Q: What does r2SCAN+rVV10 give for B1 BaTe?
A: The averaged Ba self-IFC is 59 N/m and the averaged Te self-IFC is 55 N/m.

Q: What does r2SCAN+rVV10 give for cubic BeHg3Te4 (P-43m, #215)?
A: The averaged Hg self-IFC is 66 N/m, the averaged Be self-IFC is 80 N/m and the averaged Te self-IFC is 110 N/m.

Task: estimate the r2SCAN+U result for Mo2O3 (R-3c).
Answer: averaged Mo self-IFC 332 N/m and averaged O self-IFC 212 N/m

Task: estimate the r2SCAN result for Ruddlesden–Popper O7Sr3Ti2.
Answer: averaged Sr self-IFC 112 N/m, averaged Ti self-IFC 330 N/m and averaged O self-IFC 168 N/m

Q: What does r2SCAN give for orthorhombic AsO5Sb (P212121, #19)?
A: The averaged Sb self-IFC is 604 N/m, the averaged As self-IFC is 767 N/m and the averaged O self-IFC is 287 N/m.

Task: estimate the r2SCAN result for Sr2RhF7 (P21/c).
Answer: averaged Sr self-IFC 119 N/m, averaged Rh self-IFC 596 N/m and averaged F self-IFC 119 N/m

Q: What does r2SCAN give for rhombohedral CaLaNS (R3m, #160)?
A: The averaged Ca self-IFC is 92 N/m, the averaged La self-IFC is 160 N/m, the averaged N self-IFC is 93 N/m and the averaged S self-IFC is 102 N/m.

Task: estimate the r2SCAN result for tetragonal CaP2Rh2 (I4/mmm, #139).
Answer: averaged Ca self-IFC 95 N/m, averaged Rh self-IFC 152 N/m and averaged P self-IFC 154 N/m

Task: estimate the r2SCAN result for monoclinic BaIrLa2O8 (P2/m, #10).
Answer: averaged Ba self-IFC 92 N/m, averaged La self-IFC 169 N/m, averaged Ir self-IFC 715 N/m and averaged O self-IFC 180 N/m

Q: What does r2SCAN give for Mg5In2 (Ibam)?
A: The averaged Mg self-IFC is 49 N/m and the averaged In self-IFC is 70 N/m.

Task: estimate the r2SCAN result for tetragonal AsFeNa (P4/nmm, #129).
Answer: averaged Na self-IFC 37 N/m, averaged Fe self-IFC 121 N/m and averaged As self-IFC 126 N/m

Q: What does r2SCAN give for tetragonal Cs3H5Zn (I4/mcm, #140)?
A: The averaged Cs self-IFC is 25 N/m, the averaged Zn self-IFC is 160 N/m and the averaged H self-IFC is 48 N/m.